| Crystal | Space group | System | Functional | Remark | Valence band maximum below the vacuum level [eV] |
|---|---|---|---|---|---|
| MgSnSi2O6 | R3 | sheet, 3 layers | HSEsol | doubtful | 3.28 |
| epsilon-InSe | - | sheet, 3 layers | PBEsol+D3(BJ) | - | 5.52 |
| MgCd4O5 | I-4 | (100) surface, 3.9 Å film | r²SCAN | - | 5.95 |
| trigonal Zn2HgS3(11-20) | P3m1 | 5.8 Å film | HSE06 | - | 6.50 |
| tetragonal PdS(1 0 1) | P4_2/mmc | 12.1 Å film | r2SCAN+rVV10 | - | 5.69 |
| monoclinic BiCuSrSe3(0 1 0) | P2_1/m | 6.1 Å film | HISS+SOC | - | 5.16 |
| K2AgVS4 | Fddd | (010) surface, 16.1 Å film | HISS | - | 5.69 |
| rhombohedral AsP | R-3m | sheet, 2 layers | HSEsol | doubtful: this k-mesh is coarse for a metal | 6.15 |
| orthorhombic YbCsI3(0 0 1) | Pnma | 12.5 Å film | PBEsol | - | 3.60 |
| hexagonal ScYCTe(11-20) | P6_3mc | 7.3 Å film | PBEsol | - | 4.03 |
| tetragonal ordered ZnSe0.5Te0.5(1 1 0) | I-42d | 18.6 Å film | N12-SX | - | 5.77 |
| CsBr | - | (10-10) film, about 13 Å thick, with Rb for the outermost Cs | LDA | - | 5.14 |
| La2YScO6 | P21/c | (010) surface, 5.9 Å film | HSE06 | - | 6.15 |
| monoclinic Al2Ga3NP4(0 1 0) | Cm | 5.6 Å film | PBEsol+D3(BJ) | - | 5.47 |
| tetragonal Si7C(1 0 0) | I-42m | 12.9 Å film | r²SCAN | - | 4.85 |
| trigonal CuScSe2(11-20) | P3m1 | 11.7 Å film | PBEsol | - | 4.90 |